DFT results

We ran MACE-MPA-0 (machine-learned potential) on the Ni$_4$Au$_2$Sn$_7$(001) surface (space group C2/m, monoclinic) (8.2 Å thick film) and found that its surface energy is 0.86 J/m².